* Ca3RhGa3 (No. 63): r2SCAN elastic shear modulus 25 GPa, Young's modulus 64 GPa
* Er3OS2F3 (No. 9): r2SCAN elastic shear modulus 62 GPa, Young's modulus 158 GPa
* Ni2HfGe (No. 63): r2SCAN elastic shear modulus 72 GPa, Young's modulus 191 GPa
* BaSc2Si3O10 (No. 11): r2SCAN elastic shear modulus 58 GPa, Young's modulus 150 GPa
* Lu2UO6 (No. 71): r2SCAN elastic shear modulus 79 GPa, Young's modulus 210 GPa
* stannite Ag2ZnSiSe4: r2SCAN+rVV10 elastic shear modulus 16 GPa, Young's modulus 45 GPa
* Sc5Se6 (No. 12): r2SCAN elastic shear modulus 48 GPa, Young's modulus 118 GPa
* Mn2Ge3O8 (No. 12): r2SCAN+U+rVV10 elastic shear modulus 59 GPa, Young's modulus 158 GPa
* HoTe3 (No. 63): r2SCAN+D4 elastic shear modulus 24 GPa, Young's modulus 61 GPa
* ZnCr2O4 (No. 227): r2SCAN+rVV10 elastic shear modulus 75 GPa, Young's modulus 200 GPa
* ordered AgCd0.75Zn0.25 (No. 123): r2SCAN elastic shear modulus 21 GPa, Young's modulus 58 GPa
* RbAgO2 (No. 63): r2SCAN elastic shear modulus 14 GPa, Young's modulus 36 GPa
* Fe6Ga2Al (C2/m): r2SCAN elastic shear modulus 57 GPa, Young's modulus 153 GPa
* K3AuTe (Cmcm): r2SCAN elastic shear modulus 7 GPa, Young's modulus 19 GPa
* Ti2ReB2 (P4/mbm): r2SCAN elastic shear modulus 203 GPa, Young's modulus 485 GPa
* CrB-type NbB (No. 63): r2SCAN elastic shear modulus 210 GPa, Young's modulus 502 GPa